ωB97M-V//ωB97X-D3(BJ) run on gaseous Mg(iPr-amd), name: (N,N'-diisopropylacetamidinato)magnesium finished: Mg 3s character of the vertically ionized orbital = 70 %, N 2p character of the vertically ionized orbital = 10 %, residual weight of the vertically ionized orbital after projecting out the occupied free-atom shells = 14 %, r_rms (ionized orbital, vertical ionization) = 2.0 Å
ωB97M-V//ωB97X-D3(BJ) run on gaseous MgMe, name: methylmagnesium finished: Mg 3s character of the vertically ionized orbital = 65 %, C 2p character of the vertically ionized orbital = 19 %, C 2s character of the vertically ionized orbital = 5 %, residual weight of the vertically ionized orbital after projecting out the occupied free-atom shells = 12 %, r_rms (ionized orbital, vertical ionization) = 2.0 Å
ωB97M-V//ωB97X-D3(BJ) run on gaseous Mg(O2CH), name: (formato)magnesium finished: Mg 3s character of the vertically ionized orbital = 76 %, O 2p character of the vertically ionized orbital = 8 %, residual weight of the vertically ionized orbital after projecting out the occupied free-atom shells = 12 %, r_rms (ionized orbital, vertical ionization) = 1.9 Å